Y3Ag3TiS8 in R-3m, electrons by HSE06 + SOC -> maximum power factor divided by relaxation time at 300 K 23 ×10¹⁰ W/(m K² s), maximum power factor divided by relaxation time at 600 K 30 ×10¹⁰ W/(m K² s), maximum power factor divided by relaxation time at 900 K 31 ×10¹⁰ W/(m K² s)